First-principles data

Calculations on cubic TaRuRhIn (F-43m, cubic) with r2SCAN meta-GGA yield a number of electrons in occupied 5d states per Ta atom of 3.7, an occupied Ta 5d band center relative to the Fermi level of -3.62 eV, a number of electrons in occupied 4d states per Ru atom of 7.4, an occupied Ru 4d band center relative to the Fermi level of -2.96 eV, a number of electrons in occupied 4d states per Rh atom of 8.3 and an occupied Rh 4d band center relative to the Fermi level of -3.56 eV.
With r2SCAN meta-GGA, we obtain for orthorhombic Dy3NiSi2 (Pnma, orthorhombic) a mean Bader effective charge Q_B of Dy of 1.44 e, a mean Bader effective charge Q_B of Ni of -1.01 e and a mean Bader effective charge Q_B of Si of -1.66 e.